DFT results

## CaPbZn2O2S2 (P3m1, #156)
B3LYP results
computed lowest direct band-gap energy E_dir: 3.773 eV

## TiAu4 (I4/m), +1.5% uniaxial strain along [110]
r2SCAN results
c-axis lattice parameter: 3.927 Å
crystal density: 16.32 g/cc
mean NN distance: 2.801 Å
shortest Au–X distance (X in the first shell): 2.794 Å
longest Au–neighbour distance in the first coordination sphere: 3.091 Å
mean ε_trans: -0.598 %
lab value: unstrained TiAu4 (NiMo4 type, I4/m): c = 4.002 Å

## NiAg4 (Immm), on the lattice of AuAg4
optPBE-vdW results
density of states within about 0.2 eV of the Fermi energy: 0.638 states/eV per atom

## silicon diselenide (SiSe2) (P6_3/mmc, #194)
r2SCAN+D3(BJ) results
remark: doubtful: it relaxed to a cell whose proportions differ from the given one's by over 8%
density of states within about 0.2 eV of the Fermi energy: 0.280 states/eV per atom
energy per atom referenced to the I-42d structure: 534.8 meV per atom

## KInBr3 (R3)
PBEsol results
C13: 13.96 GPa
C33: 16.73 GPa
C44: 8.42 GPa
Poisson's ratio (Hill): 0.355
isotropic aggregate VP: 2.546 km/s
vt (polycrystal): 1.207 km/s

## Bi2Te3O10 (C2/c, #15)
r2SCAN results
shortest Bi–X distance (X in the first shell): 2.212 Å
longest Bi–neighbour distance in the first coordination sphere: 2.596 Å

## Cd2HgZnS4 (R3m, #160)
PBEsol results
hole effective mass (harmonic mean over directions): 0.220 mₑ

## TaNb3N4 (C2/m, #12)
r2SCAN results
E_f: -1.34 eV atom⁻¹